Compound & Space group & Case & Theory & Remark & Result \\
\hline
Na$_3$TaNb$_2$O$_9$ & No. 164 & +3% (0001) biaxial strain, out-of-plane dimension fixed & HSE06@PBE & - & theoretical energy band gap 3.47 eV \\
Ba$_2$ZrSnO$_6$ & No. 123 & +2% uniaxial strain parallel to [110] & DFT-PBEsol & - & unit-cell edge length a 5.899 Å; cell parameter along the c axis 4.153 Å; mass density 6.673 g/cm^3; average nearest-neighbor distance 2.244 Å; min. Zr–1NN distance 2.070 Å; distance from Zr to its farthest first-shell neighbor 2.115 Å \\
Mo2SSe3 & - & sheet & DFT (LDA) & doubtful & E$_{vac}$ − E$_{VBM}$ 5.72 eV \\
ZrAs & Fm-3m & - & DFT-PBE & - & E$_{form}$ -1.09 eV/atom \\
ScGe2SbTe5 & P3m1 & - & DFT-r2SCAN & - & theoretical energy band gap 0.42 eV \\
Sc12MnCoTe4 & P-62m & at 2 GPa & DFT-PBEsol & - & unit-cell edge length a 7.569 Å; cell parameter along the c axis 7.417 Å; mass density 5.252 g/cm^3; average nearest-neighbor distance 2.778 Å; min. Co–1NN distance 2.567 Å; distance from Co to its farthest first-shell neighbor 2.567 Å \\
CuAlSiSe$_4$ & No. 82 & - & PET-OMat-S (machine-learned potential) & - & cell volume per atom 23.3 Å^3/atom \\
In2Al2PSbAs2 & C2 & - & PBEsol+D3(BJ) & - & average electron effective mass 0.05 mₑ \\